DFT results

| compound | case | functional | remark | result |
|---|---|---|---|---|
| OH-terminated α-cristobalite SiO2(101) with 4.9 OH nm⁻² as single silanols | reaction O-AlH2(NMe3)* + H2O → O-AlH(OH)(NMe3)* + H2 (co-reactant's ligand exchange; following O-H* + AlH3(NMe3) → O-AlH2(NMe3)* + H2; the grafted Al is bonded to one O of the surface), 1.63 nm² supercell | r²SCAN+rVV10 | - | energy of the slab's highest occupied state with respect to vacuum prior to reaction -6.73 eV; pre-reaction slab LUMO (vs. vacuum) -0.96 eV; Δμz per cell at the TS relative to the surface before reaction (z along the outward normal) -0.12 e Å |
| Si0.5Ge0.5(100)-(2×1), with one H on each dimer atom | etch step (*Ge)(*Si)(*SiH)GeH + HF(g) → (*Ge)(*SiH)GeHF + *SiH (HF breaking the Ge-Si back bond), at the Ge that starts bonded to H at 1.54, Si at 2.40, Si at 2.46 and Ge at 2.44 Å, whose 2.40 Å bond breaks, 1.22 nm² cell | r²SCAN+rVV10 | its k-points omit Γ, so the gap may be too wide; one random arrangement of the alloy | energy of the highest occupied state of the initial slab, referenced to vacuum -5.06 eV; E_LUMO (slab, before reaction, vs. vacuum) -3.38 eV |